Computed values

Ga2AgNi2 [P-3m1] / LDA (VWN) / DOS within ~0.2 eV of EF 0.466 states/eV per atom
ZnAgIn2Al6 [Amm2] / DFT-HSE06 / vL (polycrystal) 4.622 km/s / polycrystalline transverse sound velocity 2.469 km/s / Debye temperature from elastic wave velocities 304.0 K